We ran GGA-PBEsol on Ca transport along the Σ11 (113)/[1-10] symmetric tilt grain boundary in face-centred cubic Rh (remark: the same calculation in r2SCAN missed its lab check) and found that its migration energy of the substitutional calcium–rhodium vacancy complex along [1-10] is 2.64 eV and its migration energy of the substitutional calcium–rhodium vacancy complex along [33-2] is 3.26 eV.